Simulation summary

Formula, Case, Theory, Remark, Result
dried a-SiO₂ slab with a free OH coverage of 1.4 nm⁻² and strained Si exposed at the surface, "C atom (in C5H7O2; bonded to 3 H and C; C-C 1.48 Å) of reacted acetylacetone (enol) (split into C5H7O2 (on Si) and H (on O)), adsorption density 0.69 nm⁻²", r²SCAN+rVV10, "one small patch, and a learned potential made the glass; the surface is metastable, as it has a lower form; other products may be lower", C–H bond length 1.09 Å; vertical distance above the highest heavy atom of the adsorbate-free surface 2.5 Å
hydroxylated (001) face of anatase-phase TiO₂ bearing 4.7 terminal OH groups per square nanometer, "C atom (in C9H21O6Ti; bonded to H, O and 2 C; one of 2 alike) of the adsorbed product of the step O-Ti(OiPr)3* + O3 → O-Ti(OiPr)2(OCMe2-OOOH)* (earlier: Ti(OiPr)4 binds at O-H and loses OiPr as iPrOH), adsorption density 0.78 nm⁻²", r²SCAN+rVV10, the real surface's full reconstruction is left out; the product may have lower forms, C–H bond length 1.10 Å; C–O bond length 1.42 Å; internuclear distance of the carbon-carbon bond 1.52 Å; vertical distance above the highest heavy atom of the adsorbate-free surface 2.9 Å